DFT results

With r2SCAN+rVV10, we obtain for Ca<sub>2</sub>LaCuSe<sub>4</sub> (Cmcm) a V/N of 25 A^3/atom.

Calculations on Mn2CeBa3O9 (P-3m1) with r2SCAN+U yield a V/N of 13 A^3/atom.